Calculated properties

formula & symmetry & system & method & remark & result \\
\hline
Hg$_4$Cd$_3$STe$_6$ & #8 & - & PET-MAD-S 1.6 (machine-learned potential) & - & VRH shear modulus G 12.99 GPa; Hill Young's modulus E$_H$ 35.20 GPa; VRH Poisson's ratio 0.355; longitudinal sound speed in the polycrystalline material 2.915 km s⁻¹; polycrystalline transverse sound velocity 1.383 km s⁻¹; elastic Debye temperature θ$_D$ 143.2 K \\
Y$_2$MgBaO$_5$(100) & #71 & 3.8 Å thick layer & HSE12 & - & calculated energy gap 4.08 eV \\
Ba8Sr2Ca & P-1 & - & hybrid DFT (HSE06) & - & average DOS within approximately ±0.4 eV of the Fermi level 1.254 states/eV per atom \\
In$_2$Au$_3$Sb(010) & #63 & 11.1 Å thick layer & hybrid DFT (HSE06) & - & E$_{vac}$ − E$_F$ 4.21 eV \\
SnGe$_2$Si$_3$N$_8$ & #166 & phosphorus substitutional on nitrogen (next to 1 Ge and 3 Si), 1-in-16 replacement & SCAN & doubtful: it includes the strain energy of another functional's geometry & substitution energy 3.16 eV \\
Mg2Ir5AlB2 & P4/mbm & neutral Mg-on-Ir antisite (4-fold site), 40-atom cell & DFT (r2SCAN) & - & average DOS within approximately ±0.4 eV of the Fermi level 0.235 states/eV per atom \\
Ag$_2$CaO$_4$ & #88 & - & hybrid DFT (HSE06) & - & calculated maximum gap around the Fermi energy 2.584 eV; calculated energy gap between occupied and unoccupied states 2.584 eV \\
Ru$_4$TaHf$_3$ & #123 & neutral tantalum vacancy defect, 32-atom cell, chemical potentials of the pure elements & r²SCAN+SOC & doubtful: it includes the strain energy of another functional's geometry & E$_{form}$ 1.80 eV \\
IrCs$_3$O$_4$ & #139 & ruthenium substitutional on iridium, 1-in-4 replacement & DFT-PBEsol & - & net magnetic moment of the simulation cell (spin only) 7 μB; maximum atom-resolved spin moment 0.751 μB \\
CaZnIn & Pnma & Ga substituting for In, 1 in 8 & r²SCAN+D3(BJ) & - & average DOS within approximately ±0.4 eV of the Fermi level 0.377 states/eV per atom \\
PtS & P42/m & Cr substituting for Pt (site 3 of 3), 1 in 16 & DFT (r2SCAN) & - & net magnetic moment of the simulation cell (spin only) 4 μB; maximum atom-resolved spin moment 3.475 μB \\
TaWMo4RuIr & Pmm2 & - & PET-OMat-S (machine-learned potential) & - & VRH shear modulus G 98.88 GPa; Hill Young's modulus E$_H$ 262.6 GPa; max. Γ phonon freq. (computed cell) 258.3 cm-1; excess enthalpy over a mechanical mixture of Pmmm W$_2$Mo$_4$RuIr and Pmmm Ta$_2$Mo$_4$RuIr -0.469 meV/atom; VRH Poisson's ratio 0.328; longitudinal sound speed in the polycrystalline material 5.310 km s⁻¹ \\
Fe2Ni & Pnma & (100) surface, 10.0 Å film & DFT-PBEsol & - & net magnetic moment μ 1.94 Bohr magnetons per atom \\
BiRhSe(001) & #198 & 12.6 Å thick layer & DFT (r2SCAN) & - & surface energy γ 0.84 J/m² \\
La7Bi3N2 & Cmmm & - & DFT-PBEsol & - & formation energy -1.04 eV atom⁻¹ \\
Cs2WClBr5 & I4mm & K substituting for Cs, 1 in 8 & hybrid DFT (HSE06) & doubtful: it relaxed to a cell whose proportions differ from the given one's by over 8% & average DOS within approximately ±0.4 eV of the Fermi level 0.171 states/eV per atom \\